Task: estimate the r2SCAN result for Fe at the Σ5 (210)[001] symmetric tilt grain boundary in bcc Mo (substituting for Mo 0.6 Å from the boundary plane, one solute atom per 0.89 nm²) (remark: this method missed its lab check).
Answer: segregation energy from a substitutional site in bulk Mo (negative if bound) -0.59 eV